With r2SCAN, we obtain for TiW3 (Immm) a shear modulus G of 94 GPa and a Young modulus of 252 GPa. Calculations on a (001)-oriented MgCrVO4 surface (Imma, No. 74) with r2SCAN yield a surface energy σ of 1.5 J m-2. Calculations on Fe9O10 (P-1) with G0W0 from HSE06 yield a minimum direct quasiparticle gap within a single spin channel (G_0W_0, HSE06 starting point) of 1.67 eV, a CBM exchange splitting (G0W0, HSE06 starting point) of 0.91 eV, a G₀W₀(HSE06) fundamental gap of 1.62 eV and a VBM spin splitting (G0W0, HSE06 starting point) of 0.13 eV. Calculations on Ti2SnO6 (P-31m) (no spin) with r2SCAN yield a calculated energy band gap of 2.4 eV. With r2SCAN, we obtain for Ti5Si3C (P63/mcm, No. 193) a volume of 14 Å³/atom. Calculations on a (107)-oriented V3Cr2 surface (I4/mmm, No. 139) with r2SCAN yield a surface energy σ of 2.7 J m-2. With r2SCAN+rVV10, we obtain for zinc monoselenide (ZnSe) a density ρ of 5.34 g/cc, an energy relative to competing phases of -494 meV/atom and an atomisation energy per atom of 3.02 eV per atom. In experiments on it, the density is 5.27 g/cm³ (Irtran 4) and the cohesive energy is 2.58 eV per atom (printed per chemical bond, four bonds per atom pair). With r2SCAN, we obtain for C6H12PN3 (R3m, No. 160) a bulk elastic modulus of 8 GPa.